{"formula": "orthorhombic Al1 Ta5", "sg": "Cmmm, #65", "xc": "PET-MAD-S 1.6 (machine-learned potential)", "lowest zone-centre optic mode frequency (negative when imaginary) [cm⁻¹]": 61.09}
{"formula": "monoclinic As3 Cu1 Pb2", "sg": "Cc, #9", "case": "+3% biaxial strain in the (010) plane", "xc": "r2SCAN meta-GGA", "largest As–ligand distance in the first coordination shell [Å]": 2.424, "(010) out-of-plane strain [%]": -2.360}